DFT results

[PBEsol] GaSb, Na_Ga, q = -2, off-site relaxation to a geometry resembling Na_i + neighboring vacancy (remark: from a small supercell, whose images affect the defect strongly; the host's gap nearly or wholly closes in this functional): on-site IFC of Na (softest axis) = 2.8 eV/Å², middle eigenvalue of the on-site force-constant matrix of Na = 4.2 eV/Å², maximum principal value of the onsite force-constant tensor Φ_ii of the sodium atom = 4.2 eV/Å²